Simulation summary

We ran r²SCAN on HSE06 geometries on Si on N's site in beta-Si3N4 (P63/m) (charge +2, spin 1/2, on the N site with 3 Si at a mean 1.73 Å, about C1 symmetry, nucleus: Si with 1 N at 1.88 Å and 3 Si at 2.21 to 2.33 Å, part of the defect and with the most spin) and found that its net unpaired spin inside the atomic Voronoi polyhedron is 0.317 electrons.
We ran HSE06 hybrid DFT on Ge on Si's site next to interstitial Co in diamond cubic Si (Fd-3m) (charge +1, spin 1, about C2v symmetry, nucleus: Co with 9 Si at 2.42 to 2.75 Å and 1 Ge at 2.77 Å, part of the defect and with the most spin) and found that its net unpaired spin inside the atomic Voronoi polyhedron is 1.812 electrons, its atomic s spin population ρs (PAW sphere) is 0.009 electrons, its p-orbital spin population in the atom's PAW sphere is 0.009 electrons and its d-projected spin magnetization within the atom's PAW sphere is 1.799 electrons.
We ran PBEsol on HSE06 geometries on Ga on Hf's site in HfZrO4 (Pc) (polar orthorhombic phase, Hf and Zr in alternate (001) planes, charge 0, spin 1/2, about C1 symmetry, nucleus: Hf with 7 O at 2.02 to 2.36 Å, 2.36 Å from the atom with the most spin) (remark: a lower, rearranged state exists) and found that its net unpaired spin inside the atomic Voronoi polyhedron is -0.008 electrons.
When substitutional indium on the silicon site in 4H-SiC (P6_3mc) (4H polytype, charge 0, spin 1/2, on the hexagonal site of Si, about C1 symmetry, nucleus: C with 4 Si at 1.88 to 1.89 Å, 5.93 Å from the atom with the most spin) is calculated with r²SCAN on HSE06 geometries, the net unpaired spin inside the atomic Voronoi polyhedron is 0.074 electrons.
We ran DD-PBE0 on HSE06 geometries on an iron interstitial in baddeleyite-type HfO2 (charge +1, spin 3/2, about Ci symmetry, nucleus: Hf with 7 O at 2.03 to 2.26 Å, 4.68 Å from the atom with the most spin, mean of 2 alike) and found that its net unpaired spin inside the atomic Voronoi polyhedron is 0.002 electrons.
We ran r²SCAN on HSE06 geometries on a vacancy in diamond (C) (charge -2, spin 1, about C3v symmetry, nucleus: C with 3 C at 1.49 to 1.50 Å, with the most spin, mean of 3 alike) and found that its net unpaired spin inside the atomic Voronoi polyhedron is 0.520 electrons.
When substitutional silicon on the nitrogen site in 2H-AlN (charge +2, spin 3/2, about C3v symmetry, nucleus: Al with 4 N at 1.85 to 1.94 Å and 1 Al at 2.61 Å, 4.6 Å from the atom with the most spin, mean of 3 alike) is calculated with DD-PBE0 on HSE06 geometries, the net unpaired spin inside the atomic Voronoi polyhedron is 0.009 electrons.
When an iron interstitial in corundum (Al2O3) (charge +1, spin 3/2, about Ci symmetry, nucleus: Fe with 6 O at 2.06 to 2.08 Å and 2 Al at 2.19 Å, part of the defect and with the most spin) is calculated with DD-PBE0 on HSE06 geometries, the net unpaired spin inside the atomic Voronoi polyhedron is 2.796 electrons.
When an iron interstitial in alpha-quartz SiO2 (P3_221) (charge +1, spin 3/2, about C2 symmetry, nucleus: Si with 4 O at 1.59 to 1.65 Å, 2.73 Å from the atom with the most spin) is calculated with r²SCAN on HSE06 geometries, the net unpaired spin inside the atomic Voronoi polyhedron is -0.001 electrons.
We ran DD-PBE0 on HSE06 geometries on Si on Hf's site in HfSiO4 (I41/amd) (charge +1, spin 1/2, about C1 symmetry, nucleus: Hf with 8 O at 2.06 to 2.52 Å, 2.15 Å from the atom with the most spin) (remark: a lower, rearranged state exists) and found that its net unpaired spin inside the atomic Voronoi polyhedron is -0.010 electrons.
When P on Si's site next to a vacancy of Si in zinc-blende SiGe (F-43m) (an ordered alloy, charge 0, spin 1/2, about C1 symmetry, nucleus: Si with 4 Ge at 2.39 to 2.42 Å, 5.91 Å from the atom with the most spin) is calculated with PBEsol on HSE06 geometries (remark: the ground state is unsure), the net unpaired spin inside the atomic Voronoi polyhedron is 0.028 electrons.
When a vacancy of As next to a vacancy of Ga in zinc-blende GaAs (F-43m) (charge +1, spin 1/2, about Cs symmetry, nucleus: As with 4 Ga at 2.45 to 2.47 Å, 4.06 Å from the atom with the most spin) is calculated with r²SCAN on HSE06 geometries (remark: sensitive to the k-mesh), the net unpaired spin inside the atomic Voronoi polyhedron is 0.042 electrons.
When a vacancy of N in Si2N2O (Cmc21) (charge -2, spin 1/2, about C1 symmetry, nucleus: Si with 1 O at 1.64 Å and 3 N at 1.68 to 1.75 Å, 3.24 Å from the atom with the most spin) is calculated with PBEsol on HSE06 geometries, the net unpaired spin inside the atomic Voronoi polyhedron is 0.019 electrons.
We ran r²SCAN on HSE06 geometries on the vacancy-tin pair (V_In–Sn_In) in InGaZnO4 (P2/m) (Ga and Zn ordered in rows, charge -1, spin 1/2, on the In site with 6 O at a mean 2.19 Å and the In site with 6 O at a mean 2.19 Å, about C1 symmetry, nucleus: In with 6 O at 2.14 to 2.22 Å, 5.07 Å from the atom with the most spin) and found that its net unpaired spin inside the atomic Voronoi polyhedron is 0.000 electrons.
When the vacancy-fluorine pair (V_O–F_O) in baddeleyite (ZrO2) (charge 0, spin 1/2, on the O site with 4 Zr at a mean 2.21 Å and the O site with 3 Zr at a mean 2.09 Å, about C1 symmetry, nucleus: Zr with 6 O at 2.06 to 2.26 Å, 3.34 Å from the atom with the most spin) is calculated with PBEsol on HSE06 geometries, the net unpaired spin inside the atomic Voronoi polyhedron is 0.064 electrons.